{"compound": "TiMnSb", "space_group": "P4/nmm, no. 129", "method": "PBEsol+DMFT at 600 K with a fixed double counting", "magnetic ions' share of the states at the poorer edge of the gap by DMFT, taken as 0 if there is no gap or a wide band sets it [%]": 0.00, "mean lasting moment of the Mn atoms by DMFT [μB]": 2.58}
{"compound": "TiVO3", "space_group": "R3c", "system": "j: 0.2, double counting: fixed, kelvin: 600", "method": "r²SCAN+DMFT at 600 K with J = 0.2 eV and a fixed double counting", "magnetic ions' share of the states at the poorer edge of the gap by DMFT, taken as 0 if there is no gap or a wide band sets it [%]": 0.00}